DFT results

DFT (r2SCAN) run on largely disordered Lu3Ru on a-HfO2 (remark: a learned potential made the glass; this method failed its lab check) finished: EWF = 3.301 eV
r2SCAN+rVV10 with HSE06 band edges run on ferroelectric orthorhombic ZrO2 (100)/HfO2 (010) (Pbca) finished: valence band discontinuity ΔEv (positive if higher in ZrO2) = 0.33 eV, conduction band discontinuity ΔEc (positive if higher in ZrO2) = -0.18 eV